Calculated properties

Compound; Case; Functional; Nearest-neighbour K–Sb distance, charge state 0 [Å]; off-center displacement of K (charge state 0) [Å]
indium antimonide-I; K_In defect; HSE06; 3.18; 1.60